Calculated properties

r²SCAN+rVV10//rev-vdW-DF2 gives CH₃OH* → CH₃O* + H* on Ir(211) precovered with 1.6 hfac nm⁻² (1.82 nm² cell, hfac: hexafluoroacetylacetonate) (remark: not checked against measurements) a surface reaction energy ΔE, each adsorbate in its own cell of -0.37 eV.